## W4AlSe8 (F-43m), chlorine substitutional on selenium (4-fold site), 1 out of 16
MACE-MPA-0 (machine-learned potential) results
substitution energy: 0.58 eV

## Ga2Al3BN6 (R3), mercury substitutional on gallium (site 2 of 2), 1 out of 8
DFT (PBEsol) results
substitution energy: 4.96 eV

## (110) Ga2GeS surface (I-42d), 4.0-Å-thick slab
r2SCAN meta-GGA results
mean nearest-neighbor separation: 2.358 Å
slab thickness between the outermost nuclei: 3.130 Å
shortest interatomic contact: 2.293 Å

## W2S2SeTe (Cm), sheet, 1 layer
r2SCAN meta-GGA results
harmonic mean of the directional hole effective masses: 0.452 m_0

## (110) MnFeGa surface (I4mm), 5.5-Å-thick slab
DFT (PBEsol) results
remark: doubtful
DOS near E_F (about ±0.2 eV): 0.925 states/eV per atom
spin polarization near the Fermi level: 17.89 %

## Cd6SSe2Te3 (P-4m2), neutral S interstitial, 24-atom cell
DD-r2SCANH results
computed largest spacing between adjacent energy levels near the Fermi level: 1.724 eV
computed E_gap (HOMO-LUMO): 1.724 eV

## (11-20) Li2TiN2 surface (P-3m1), 4.6-Å-thick slab
HSE12s results
remark: doubtful: it includes the strain energy of another functional's geometry
surface energy: 2.20 J m⁻²

## ScNi9In2 (R-3m), niobium substitutional on scandium, 1 out of 4
r2SCAN+rVV10 results
DOS near E_F (about ±0.4 eV): 0.933 states/eV per atom
spin polarization near the Fermi level: -34.70 %
total magnetic moment per cell: 11.37 μB
largest atomic spin magnetic moment: 0.468 μB

## Cr3Ge (Pm-3n), Si substituting for Ge, 1 in 8
vdW-DF-cx results
substitution energy: -0.90 eV

## In15HgP8As8 (P1)
HSE06 hybrid DFT results
computed largest spacing between adjacent energy levels near the Fermi level: 0.650 eV
computed E_gap (HOMO-LUMO): 0.000 eV

## ordered CdSi0.5Ge0.5P2 (I-4)
DD-RSH-CAM results
computed electronic band gap: 2.00 eV

## (10-10) CaNi2Ga surface (P6_3/mmc), 10.6-Å-thick slab
HSE06 hybrid DFT results
work function φ: 3.27 eV

## Fe3RuP4 (C2)
PET-OMat-S (machine-learned potential) results
Voigt–Reuss–Hill shear modulus: 55.37 GPa
Hill-averaged Young's modulus: 151.3 GPa
ω_max(Γ) of the simulation cell: 447.6 cm-1
excess enthalpy over a mechanical mixture of Immm RuP and Immm FeP: 30.65 meV/atom
Poisson's ratio (Voigt–Reuss–Hill average): 0.366
v_L (polycrystal): 6.262 km s⁻¹

## Ta3W4Mo2 (P-3m1)
WC results
remark: doubtful: it includes the strain energy of another functional's geometry
E_f: -0.08 eV per atom

## Ti5ZnAl2 (C2/m), tin substitutional on aluminum, 1 out of 8
r2SCAN meta-GGA results
substitution energy: 0.37 eV

## boron monoselenide (R3m)
HISS results
computed E_g (direct): 4.560 eV
harmonic mean of the directional hole effective masses: 0.645 m_0

## (110) Sc2AgGa surface (P4/mmm), 9.3-Å-thick slab
HSE06 hybrid DFT results
work function φ: 3.79 eV

## Zr6RuIn (R-3), neutral ruthenium vacancy defect, cell size N_atoms = 32
DFT (PBEsol) results
DOS near E_F (about ±0.4 eV): 1.057 states/eV per atom

## ordered K0.5Li0.5CuBr2 (I222)
DFT (PBEsol) results
computed electronic band gap: 1.96 eV

## (101) BaScAs surface (P4/nmm), 7.9-Å-thick slab
optB88-vdW results
DOS near E_F (about ±0.2 eV): 1.173 states/eV per atom

## Ba2Nb2O7 (P21)
r2SCAN meta-GGA results
a-axis lattice constant: 4.019 Å
length of lattice vector b: 6.015 Å
c-axis lattice parameter: 13.78 Å

## Sc4AgZnGa2 (R-3m), neutral antisite scandium on the gallium sublattice, cell size N_atoms = 32
DFT (PBEsol) results
DOS near E_F (about ±0.4 eV): 0.955 states/eV per atom

## Sc6Ru5Co (Immm)
MACE-MPA-0 (machine-learned potential) results
remark: without LO-TO splitting
top zone-centre optical mode: 244 cm-1

## Nb4RhPt3 (P4/mmm)
r2SCAN meta-GGA results
atomic volume: 16.0 Å³/atom